Simulation summary

Nb2SC MAX phase, neutral S monovacancy (V_S), relative to the pure elements, supercell of 32 atoms
functional: PW91
remark: doubtful: it includes the strain energy of another functional's geometry
formation enthalpy: 2.17 eV

Cd2Hg2SeTe3 (R3m), (11-20) surface, 6.9 Å film
functional: PET-OMAD-S (machine-learned potential)
surface energy: 0.22 J/m2

orthorhombic zinc germanium nitride (Pna2_1, no. 33)
functional: PET-MAD-S 1.6 (machine-learned potential)
ΔEf: -0.38 eV atom⁻¹

PdNiGe2(010) surface (Pmn2_1, no. 31), thickness t = 16.7 Å
functional: DFT-PBE
work function Φ: 4.31 eV